Computed values

We ran TASK on L12 LaSn3 in Pm-3m (remark: not checked against measurements; the lattice has imaginary phonons at 295 K in one or more functionals) and found that its combined area of the spin-up and spin-down Fermi surfaces is 32.1 Å⁻², its mean Fermi velocity v_F is 10.8 ×10⁵ m/s and its density of states at the Fermi level is 0.579 states/(eV atom).